Calculated properties

Q: What does harmonic phonons (r2SCAN+U, with PBEsol+U's Born charges) give for Cu6TiO8 in I422 (element: Ti)?
A: The lowest ω_opt(Γ) (r2SCAN+U, < 0 if imaginary) is 70 cm⁻¹, the highest zone-centre mode frequency from r²SCAN+U, neglecting LO–TO splitting is 622 cm⁻¹, the lowest phonon frequency at cell-doubling wave vectors (r2SCAN+U, negative if imaginary) is 64 cm⁻¹, the frequency of the most unstable phonon mode from r²SCAN+U (negative, or 0 if all modes are stable) is 0 cm⁻¹, the highest lattice vibrational frequency from r2SCAN with a Hubbard U correction is 650 cm⁻¹ and the centroid of the r2SCAN+U phonon DOS is 353 cm⁻¹.

Task: estimate the harmonic phonons (r2SCAN+U, with PBEsol+U's Born charges) result for SrNiF₄ in #36.
Answer: lowest ω_opt(Γ) (r2SCAN+U, < 0 if imaginary) 60 cm⁻¹, highest zone-centre mode frequency from r²SCAN+U, neglecting LO–TO splitting 508 cm⁻¹, lowest phonon frequency at cell-doubling wave vectors (r2SCAN+U, negative if imaginary) -36 cm⁻¹, frequency of the most unstable phonon mode from r²SCAN+U (negative, or 0 if all modes are stable) -36 cm⁻¹ and highest lattice vibrational frequency from r2SCAN with a Hubbard U correction 536 cm⁻¹

Q: What does harmonic phonons (r2SCAN+U, with PBEsol+U's Born charges) give for MnCr₂O₈ in #58?
A: The lowest ω_opt(Γ) (r2SCAN+U, < 0 if imaginary) is 71 cm⁻¹, the highest zone-centre mode frequency from r²SCAN+U, neglecting LO–TO splitting is 1103 cm⁻¹, the lowest phonon frequency at cell-doubling wave vectors (r2SCAN+U, negative if imaginary) is 53 cm⁻¹, the frequency of the most unstable phonon mode from r²SCAN+U (negative, or 0 if all modes are stable) is 0 cm⁻¹, the highest lattice vibrational frequency from r2SCAN with a Hubbard U correction is 1103 cm⁻¹ and the centroid of the r2SCAN+U phonon DOS is 440 cm⁻¹.

Task: estimate the harmonic phonons (r2SCAN+U, with PBEsol+U's Born charges) result for Mg₃FeO₄ in #12 (element: Mg).
Answer: lowest ω_opt(Γ) (r2SCAN+U, < 0 if imaginary) 142 cm⁻¹, highest zone-centre mode frequency from r²SCAN+U, neglecting LO–TO splitting 670 cm⁻¹, lowest phonon frequency at cell-doubling wave vectors (r2SCAN+U, negative if imaginary) 69 cm⁻¹, frequency of the most unstable phonon mode from r²SCAN+U (negative, or 0 if all modes are stable) 0 cm⁻¹, highest lattice vibrational frequency from r2SCAN with a Hubbard U correction 699 cm⁻¹ and centroid of the r2SCAN+U phonon DOS 369 cm⁻¹

Q: What does harmonic phonons (r2SCAN+U, with PBEsol+U's Born charges) give for Ba₃Mn₂O₈ in #166?
A: The lowest ω_opt(Γ) (r2SCAN+U, < 0 if imaginary) is 42 cm⁻¹, the highest zone-centre mode frequency from r²SCAN+U, neglecting LO–TO splitting is 840 cm⁻¹, the lowest phonon frequency at cell-doubling wave vectors (r2SCAN+U, negative if imaginary) is 27 cm⁻¹, the frequency of the most unstable phonon mode from r²SCAN+U (negative, or 0 if all modes are stable) is 0 cm⁻¹, the highest lattice vibrational frequency from r2SCAN with a Hubbard U correction is 894 cm⁻¹ and the centroid of the r2SCAN+U phonon DOS is 317 cm⁻¹.

Q: What does r2SCAN+U, harmonic give for BaCr₂O₇ in #15?
A: The lowest ω_opt(Γ) (r2SCAN+U, < 0 if imaginary) is 21 cm⁻¹, the highest zone-centre mode frequency from r²SCAN+U, neglecting LO–TO splitting is 1048 cm⁻¹, the lowest phonon frequency at cell-doubling wave vectors (r2SCAN+U, negative if imaginary) is -19 cm⁻¹, the frequency of the most unstable phonon mode from r²SCAN+U (negative, or 0 if all modes are stable) is -19 cm⁻¹ and the highest lattice vibrational frequency from r2SCAN with a Hubbard U correction is 1061 cm⁻¹.

Q: What does r2SCAN+U, harmonic give for CaV₄O₆ in #11 (element: O)?
A: The lowest ω_opt(Γ) (r2SCAN+U, < 0 if imaginary) is -87 cm⁻¹, the highest zone-centre mode frequency from r²SCAN+U, neglecting LO–TO splitting is 574 cm⁻¹, the lowest phonon frequency at cell-doubling wave vectors (r2SCAN+U, negative if imaginary) is -255 cm⁻¹, the frequency of the most unstable phonon mode from r²SCAN+U (negative, or 0 if all modes are stable) is -255 cm⁻¹ and the highest lattice vibrational frequency from r2SCAN with a Hubbard U correction is 597 cm⁻¹.

Task: estimate the harmonic phonons (r2SCAN+U, with PBEsol+U's Born charges) result for ferropseudobrookite (FeTi₂O₅).
Answer: lowest ω_opt(Γ) (r2SCAN+U, < 0 if imaginary) 101 cm⁻¹, centroid of the r2SCAN+U phonon DOS 372.8 cm⁻¹, zero-point energy (r2SCAN+U) 69.3 meV/atom and r2SCAN+U wavenumber of the highest phonon mode 843 cm⁻¹